Simulation summary

Crystal  Symmetry  System  Method  Remark  Result
Ba2SrPbHf4O12  I4/mmm  -2.4% uniaxial strain along [100]  r2SCAN  doubtful  energy relative to the unstrained structure 6.827 meV per atom
Ga2Al2PSb3  Pm  -  MACE-MPA-0+D3(BJ) (machine-learned potential)  without LO-TO splitting  highest-frequency Γ mode without LO–TO splitting 408 cm^-1
beta-MgPd3  -  -  PBE  doubtful  ⟨vF⟩ 3.486 10⁵ m/s
AlB7N8  Imm2  -  LDA  doubtful  hole effective mass mh* harmonically averaged over directions 1.280 mₑ